When AlZn₂Ca₈ (space group Immm) is calculated with r2SCAN, the states at the Fermi level is 0.69 per eV per atom.
When Pd₂RhV₂ (space group I4/mmm) is calculated with r2SCAN, the elastic constant (C11) is 363 GPa, the elastic constant (C12) is 73.9 GPa, the elastic constant (C13) is 139 GPa, the elastic constant (C33) is 318 GPa, the elastic constant (C44) is 100 GPa and the elastic constant (C66) is 40.3 GPa.
When Cu3O2(PO4) (space group Cmc21) is calculated with r2SCAN (remark: Some of its fitted couplings may be false, so none of these values can be relied on), the Neel temperature is 16 K, the mean field temperature is 25 K, the Curie Weiss temperature is 17 K, the magnon bandwidth is 28 meV, the fastest magnon speed is 2.8 km/s and the slowest magnon speed is 1.1 km/s.
We ran r2SCAN on SnMnMg₁₄ (space group Amm2) and found that its net magnetic moment is 0.00 μB/atom.
We ran r2SCAN on Zn₂Rh₄MnTi (space group P4/mmm) and found that its nearest neighbours (Mn–Rh) is 2.61 Å, its nearest neighbours (Rh–Zn) is 2.61 Å and its nearest neighbours (Ti–Rh) is 2.61 Å.
We ran r2SCAN+rVV10 shifted to the HSE06 gap on SrPbGeS4 (space group P21/m) and found that its theoretical onset above band gap is 0.47 eV, its onset of direct absorption at 10 per μm is 3.51 eV, its direct absorption at 589 nm is 0.00 per μm and its efficiency of an ideal solar cell 0.5 μm thick by direct absorption is 4.8 %.
When ZrMo2O8 (space group P-31c) is calculated with r2SCAN+rVV10, the nearest neighbours (Mo–O) is 1.71 Å and the nearest neighbours (Zr–O) is 2.07 Å.
When La₃As₂O₇Br (space group P4₂/mnm) is calculated with HSE06, the theoretical band gap is 4.26 eV.
We ran r2SCAN on Al₄FeCr (space group P4/mmm) and found that its net magnetic moment is 0.00 μB/atom.
When CrRu₂Sb (space group Fm-3m) is calculated with r2SCAN, the formation energy is -0.10 eV/atom.
We ran r2SCAN+U on WRhCr₂O₈ (space group Cmmm) and found that its volume is 10.4 Å³/atom.
When CaCsPS₄ (space group P2₁/m) is calculated with r2SCAN+rVV10, the distance to the next valence band is 0.12 eV.
When Al₆GaZn₈ (space group P-3) is calculated with r2SCAN, the electrons per atom (filled shells, Al 3p) is 2.6 and the band centre from the Fermi level (filled shells, Al 3p) is -4.56 eV.
When RuGaO₄ (space group P2₁/c) is calculated with r2SCAN, the largest spin moment within a sphere is 1.40 μB and the best other order less best altermagnet is -3.1 meV per magnetic atom.
We ran r2SCAN on GaZrY (space group I4/mmm) and found that its permittivity at 633 nm (ε1) is -5.6 and its permittivity at 633 nm (ε2) is 12.
When ZnCdAsBr (space group R3m) is calculated with r2SCAN+rVV10, the formation energy is -0.45 eV/atom.
When InKCs₂I₄ (space group P2/m) is calculated with HSE06, the theoretical band gap is 3.51 eV.
When ordered V₂Sn₀.₅Ge₀.₅N (space group P-6m2) is calculated with r2SCAN, the resistivity times mean free path along worst axis is 44.5 ×10⁻¹⁶ Ω m² and the spin polarisation of current is -12 %.
When ordered K₀.₅Li₀.₅ZnCl₃ (space group C2/c) is calculated with r2SCAN+rVV10, the electron density of states mass is 0.53 m_e, the effective density of conduction states at 300 K is 9.7e+18 per cm³, the distance to the next conduction band is 0.70 eV, the hole mass is 7.5 m_e, the hole density of states mass is 6.7 m_e and the effective density of valence states at 300 K is 4.3e+20 per cm³.
When Ag₂BaSe₂ (space group Pnma) is calculated with r2SCAN+rVV10, the distance to the next valence band is 0.13 eV.
We ran r2SCAN+rVV10 on Sn₃CrSe₆ (space group R3) and found that its states at the Fermi level is 0.34 per eV per atom.
We ran r2SCAN on Mo₄WV₃ (space group P4/mmm) and found that its unscreened plasma energy of free electrons is 7.47 eV, its lowest plasmon is 11.14 eV, its plasmonic quality −ε1/ε2 at 633 nm is 0.07, its sunlight absorbed by an opaque piece is 34 %, its daylight through a 10 nm film is 16 % and its width of hyperbolic range is 0.00 eV.
We ran r2SCAN on SnGaIrCa (space group Cmc2₁) and found that its nearest neighbours (Ir–Ga) is 2.61 Å, its nearest neighbours (Ir–Sn) is 2.68 Å and its nearest neighbours (Ca–Ir) is 2.99 Å.
We ran r2SCAN on IrMoV₆ (space group Amm2) and found that its states at the Fermi level is 0.77 per eV per atom.